Simulation summary

With SevenNet-l3i5 (machine-learned potential), we obtain for Se-site Cl (Cl_{Se}) (next to 1 Mg and 3 Zn) in ordered Mg₀.₅Zn₀.₅Se [No. 156] (sublattice concentration 1/18) a substitution energy of -0.26 eV. Calculations on In-site Sn (Sn_{In}) in ordered Sc₀.₂₅In₀.₂₅Al₀.₅N [No. 82] (sublattice concentration 1/4) with LDA (remark: doubtful: it includes the strain energy of another functional's geometry) yield a substitution energy of 1.67 eV. Calculations on Ti-site In (In_{Ti}) in titanium(III) nitride (sublattice concentration 1/16) with LDA (remark: doubtful: it includes the strain energy of another functional's geometry) yield a substitution energy of 6.27 eV. With PBEsol, we obtain for Au-site Ag (Ag_{Au}) in FeSi-type BeAu (sublattice concentration 1/16) (remark: doubtful) a substitution energy of 0.52 eV. With PBE, we obtain for Sn-site Sb (Sb_{Sn}) (site 3 of 3) in ordered Sn₁.₅GeSi₀.₅N₄ [No. 6] (sublattice concentration 1/9) a substitution energy of 1.58 eV. With PBE, we obtain for Sb substituting for Si in α-cristobalite SiO2 [P41212] (1 in 8) (remark: doubtful) a substitution energy of 5.99 eV. With MACE-MPA-0 (machine-learned potential), we obtain for N-site H (H_{N}) in Hf₄CN₃ [No. 221] (sublattice concentration 1/12) a substitution energy of 3.50 eV. Calculations on Sc substituting for Hf in SrHfSb4 [Aem2] (1 in 4) with MACE-MPA-0 (machine-learned potential) yield a substitution energy of -0.86 eV.